Mn23B6 (Fm-3m) was studied in DFT (r2SCAN), where its volume equals 11.2 A^3/atom.
CaMg3Au4 (P4/mmm) was studied in DFT (r2SCAN), where its volume equals 19.1 A^3/atom.
Within DFT (r2SCAN), Ta3W5 (Im-3m) is found to have a volume of 16.5 A^3/atom.
Within DFT (r2SCAN), Sc5Zr3 (Pmn2_1) is found to have a volume of 24.2 A^3/atom.